Computed values

amorphous InGaZnO4, Zn atom (bonded to 4 O; 2.99 Å from the defect) at an O vacancy (charge +2; the missing O was bonded to 1 In, 1 Ga and 1 Zn; nearest metals In at 1.7 Å, Zn at 2.1 Å, Zn at 3.0 Å, Ga at 3.1 Å and Ga at 3.4 Å) by LAK on r²SCAN geometries (remark: such values missed their lab check; a learned potential made the glass; includes a lasting rearrangement of the glass) => quadrupole coupling C_Q of ⁶⁷Zn 22.6 MHz